DFT results

A dilute Cu solute in Zr3Al3C5 (P63/mmc) was studied in r2SCAN (remark: it replaces Al), where its heat of solution at saturation equals 1.49 eV and its change of volume equals -0.9 Å³ per solute atom.

Within HSE06, a (001)-oriented surface of BaCaV2O7 (barium calcium vanadium oxide) (Pnma) (O-terminated, with O and O beneath, from the bulk band edges) is found to have an ionization potential of 8.49 eV.

Si_As in SbO(AsO4) (P2_12_12_1) (under the most favorable growth conditions for the defect) was studied in r²SCAN with HSE06 band edges (remark: further charges may be stable), where its formation energy with Fermi level at valence band top (charge 0) equals 1.91 eV and its formation energy with Fermi level at valence band top (charge -1) equals 3.44 eV.

F_Se in SrLaAgSe2S (Cmcm) was studied in DD-RSH-CAM (remark: further charges may be stable), where its transition level above valence band (+1/-1) equals 2.41 eV and its transition level below conduction band (+1/-1) equals 0.15 eV.